## Ca2Ag4In3 (P-3m1)
r²SCAN results
Ca 3d contribution to N(E_F) in states per eV per Ca atom: 0.44
Ag 4d contribution to N(E_F) in states per eV per Ag atom: 0.050
In 5s contribution to N(E_F) in states per eV per In atom: 0.070
In 5p contribution to N(E_F) in states per eV per In atom: 0.48

## Ba3Pd4Si4 (Immm)
r²SCAN results
Ba 5d contribution to N(E_F) in states per eV per Ba atom: 0.47
Pd 4d contribution to N(E_F) in states per eV per Pd atom: 0.26
Si 3p contribution to N(E_F) in states per eV per Si atom: 0.69

## BaNi2In2 (P4/nmm)
r²SCAN results
Ba 5d contribution to N(E_F) in states per eV per Ba atom: 0.53
Ni 3d contribution to N(E_F) in states per eV per Ni atom: 0.67
In 5s contribution to N(E_F) in states per eV per In atom: 0.064
In 5p contribution to N(E_F) in states per eV per In atom: 0.59

## La2Pd4AuSn3 (P-4m2)
r²SCAN results
La 5d contribution to N(E_F) in states per eV per La atom: 0.90
La 4f contribution to N(E_F) in states per eV per La atom: 0.10
Pd 4d contribution to N(E_F) in states per eV per Pd atom: 0.29
Au 5d contribution to N(E_F) in states per eV per Au atom: 0.14
Sn 5s contribution to N(E_F) in states per eV per Sn atom: 0.052
Sn 5p contribution to N(E_F) in states per eV per Sn atom: 0.67

## Y5P4Se (Immm)
r²SCAN results
Y 4d contribution to N(E_F) in states per eV per Y atom: 0.28
P 3p contribution to N(E_F) in states per eV per P atom: 0.055
Se 4p contribution to N(E_F) in states per eV per Se atom: 0.037

## Ca8Ir2Ag (Cm)
r²SCAN results
Ca 3d contribution to N(E_F) in states per eV per Ca atom: 0.37
Ir 5d contribution to N(E_F) in states per eV per Ir atom: 0.19
Ag 4d contribution to N(E_F) in states per eV per Ag atom: 0.022

## Sr2PdPt4Ge3 (P-4m2)
r²SCAN results
Sr 4d contribution to N(E_F) in states per eV per Sr atom: 0.33
Pd 4d contribution to N(E_F) in states per eV per Pd atom: 0.51
Pt 5d contribution to N(E_F) in states per eV per Pt atom: 0.42
Ge 4s contribution to N(E_F) in states per eV per Ge atom: 0.062
Ge 4p contribution to N(E_F) in states per eV per Ge atom: 0.51

## Hf2Al6Ge (C2/m)
r²SCAN results
Hf 5d contribution to N(E_F) in states per eV per Hf atom: 0.73
Al 3p contribution to N(E_F) in states per eV per Al atom: 0.25
Ge 4s contribution to N(E_F) in states per eV per Ge atom: 0.014
Ge 4p contribution to N(E_F) in states per eV per Ge atom: 0.15

## Ti2Sb (Pnma)
r²SCAN results
Ti 3d contribution to N(E_F) in states per eV per Ti atom: 1.01
Sb 5s contribution to N(E_F) in states per eV per Sb atom: 0.006
Sb 5p contribution to N(E_F) in states per eV per Sb atom: 0.063

## Cs3Au3Tl (C2/m)
r²SCAN results
Au 5d contribution to N(E_F) in states per eV per Au atom: 0.030
Tl 6s contribution to N(E_F) in states per eV per Tl atom: 0.032
Tl 6p contribution to N(E_F) in states per eV per Tl atom: 0.90

## ZrMn2Si2 (I4/mmm)
r²SCAN results
Zr 4d contribution to N(E_F) in states per eV per Zr atom: 0.50
Mn 3d contribution to N(E_F) in states per eV per Mn atom: 0.60
Si 3p contribution to N(E_F) in states per eV per Si atom: 0.097

## La2Au4InGa3 (P-4m2)
r²SCAN results
Ga 4p contribution to N(E_F) in states per eV per Ga atom: 0.57

## SrLaIn (P63/mmc)
r²SCAN results
Sr 4d contribution to N(E_F) in states per eV per Sr atom: 0.088
La 5d contribution to N(E_F) in states per eV per La atom: 0.17
La 4f contribution to N(E_F) in states per eV per La atom: 0.015
In 5s contribution to N(E_F) in states per eV per In atom: 0.003
In 5p contribution to N(E_F) in states per eV per In atom: 0.057

## K2PaI8 (C2/m)
r2SCAN+rVV10 results
Pa 6d contribution to N(E_F) in states per eV per Pa atom: 0.00
Pa 5f contribution to N(E_F) in states per eV per Pa atom: 1.43
I 5p contribution to N(E_F) in states per eV per I atom: 0.12

## Ba3Al2Si3 (Cmcm)
r²SCAN results
Ba 5d contribution to N(E_F) in states per eV per Ba atom: 0.21
Al 3p contribution to N(E_F) in states per eV per Al atom: 0.065
Si 3p contribution to N(E_F) in states per eV per Si atom: 0.18

## Ni2PtSb (P4/mmm)
r²SCAN results
Ni 3d contribution to N(E_F) in states per eV per Ni atom: 0.56
Pt 5d contribution to N(E_F) in states per eV per Pt atom: 0.32
Sb 5s contribution to N(E_F) in states per eV per Sb atom: 0.044
Sb 5p contribution to N(E_F) in states per eV per Sb atom: 0.34

## SrFeAl4 (Pmma)
r²SCAN results
Sr 4d contribution to N(E_F) in states per eV per Sr atom: 0.23
Fe 3d contribution to N(E_F) in states per eV per Fe atom: 0.69
Al 3p contribution to N(E_F) in states per eV per Al atom: 0.18

## Nb2IrTe6 (C2/m)
r2SCAN+rVV10 results
Ir 5d contribution to N(E_F) in states per eV per Ir atom: 0.47
Nb 4d contribution to N(E_F) in states per eV per Nb atom: 0.80
Te 5s contribution to N(E_F) in states per eV per Te atom: 0.016
Te 5p contribution to N(E_F) in states per eV per Te atom: 0.34

## Cs3Ag2SrBr9 (P-3m1)
r2SCAN+rVV10 results
Ag 4d contribution to N(E_F) in states per eV per Ag atom: 0.63
Sr 4d contribution to N(E_F) in states per eV per Sr atom: 0.083
Br 4p contribution to N(E_F) in states per eV per Br atom: 0.33

## YMg2Zn10 (Fmmm)
r²SCAN results
Y 4d contribution to N(E_F) in states per eV per Y atom: 0.77
Zn 3d contribution to N(E_F) in states per eV per Zn atom: 0.005

## VMo4Rh5 (Pmmm)
r²SCAN results
V 3d contribution to N(E_F) in states per eV per V atom: 1.20
Mo 4d contribution to N(E_F) in states per eV per Mo atom: 0.63
Rh 4d contribution to N(E_F) in states per eV per Rh atom: 0.36

## BaRhIrGe2 (I-4m2)
r²SCAN results
Ba 5d contribution to N(E_F) in states per eV per Ba atom: 0.15
Rh 4d contribution to N(E_F) in states per eV per Rh atom: 0.20
Ir 5d contribution to N(E_F) in states per eV per Ir atom: 0.19
Ge 4s contribution to N(E_F) in states per eV per Ge atom: 0.036
Ge 4p contribution to N(E_F) in states per eV per Ge atom: 0.18

## RhZn2Ge2 (C2/m)
r²SCAN results
Rh 4d contribution to N(E_F) in states per eV per Rh atom: 0.33
Zn 3d contribution to N(E_F) in states per eV per Zn atom: 0.010
Ge 4s contribution to N(E_F) in states per eV per Ge atom: 0.035
Ge 4p contribution to N(E_F) in states per eV per Ge atom: 0.30

## YNi2IrB (P4/mmm)
r²SCAN results
Y 4d contribution to N(E_F) in states per eV per Y atom: 0.13
Ni 3d contribution to N(E_F) in states per eV per Ni atom: 0.36
Ir 5d contribution to N(E_F) in states per eV per Ir atom: 0.27
B 2p contribution to N(E_F) in states per eV per B atom: 0.20

## YTi4Rh5 (P4/mmm)
r²SCAN results
Y 4d contribution to N(E_F) in states per eV per Y atom: 0.45
Ti 3d contribution to N(E_F) in states per eV per Ti atom: 0.99
Rh 4d contribution to N(E_F) in states per eV per Rh atom: 0.53

## RhIrBi6 (C2/m)
r2SCAN+rVV10 results
Rh 4d contribution to N(E_F) in states per eV per Rh atom: 0.020
Ir 5d contribution to N(E_F) in states per eV per Ir atom: 0.024
Bi 6s contribution to N(E_F) in states per eV per Bi atom: 0.002
Bi 6p contribution to N(E_F) in states per eV per Bi atom: 0.051

## Pd6Zn2Si (P-62m)
r²SCAN results
Pd 4d contribution to N(E_F) in states per eV per Pd atom: 0.25
Zn 3d contribution to N(E_F) in states per eV per Zn atom: 0.010
Si 3p contribution to N(E_F) in states per eV per Si atom: 0.42

## Y4BiAs3 (P63/mmc)
r2SCAN+rVV10 results
Y 4d contribution to N(E_F) in states per eV per Y atom: 0.26
Bi 6s contribution to N(E_F) in states per eV per Bi atom: 0.002
Bi 6p contribution to N(E_F) in states per eV per Bi atom: 0.39
As 4s contribution to N(E_F) in states per eV per As atom: 0.001
As 4p contribution to N(E_F) in states per eV per As atom: 0.044

## SrLaPt (Pmmn)
r2SCAN+rVV10 results
Sr 4d contribution to N(E_F) in states per eV per Sr atom: 0.69
La 5d contribution to N(E_F) in states per eV per La atom: 0.82
La 4f contribution to N(E_F) in states per eV per La atom: 0.083
Pt 5d contribution to N(E_F) in states per eV per Pt atom: 0.057

## La8ZnIn2 (C2/m)
r²SCAN results
La 5d contribution to N(E_F) in states per eV per La atom: 1.00
La 4f contribution to N(E_F) in states per eV per La atom: 0.12
Zn 3d contribution to N(E_F) in states per eV per Zn atom: 0.017
In 5s contribution to N(E_F) in states per eV per In atom: 0.019
In 5p contribution to N(E_F) in states per eV per In atom: 0.26

## Ti5S8 (Cm)
r2SCAN+rVV10 results
Ti 3d contribution to N(E_F) in states per eV per Ti atom: 0.98
S 3p contribution to N(E_F) in states per eV per S atom: 0.11

## La2Pt6ZnP (Pmmn)
r²SCAN results
La 5d contribution to N(E_F) in states per eV per La atom: 0.52
La 4f contribution to N(E_F) in states per eV per La atom: 0.057
Pt 5d contribution to N(E_F) in states per eV per Pt atom: 0.36
Zn 3d contribution to N(E_F) in states per eV per Zn atom: 0.023
P 3p contribution to N(E_F) in states per eV per P atom: 0.50